According to r²SCAN+rVV10, AlCl3 adsorbed on a full inhibitor layer of butanethiol (bound by BuSH → C4H9S* + ½ H2; 6.1 per nm²) on W(110) (clean surface) (1.48 nm² periodic slab model) (remark: not checked against measurements) has an E_ads of the molecule (negative = bound) of -0.43 eV.

At the r²SCAN+rVV10 level, MoF6 adsorbed on a full inhibitor layer of ethanol (bound by EtOH → C2H5O* + ½ H2; 5.9 per nm²), less one molecule per cell, on Mo(110) (clean surface) (1.54 nm² periodic slab model) (remark: not checked against measurements; the inhibitors move aside, over an unknown barrier; the reference layer relaxed to a lower form) shows an E_ads of the molecule (negative = bound) of -4.14 eV.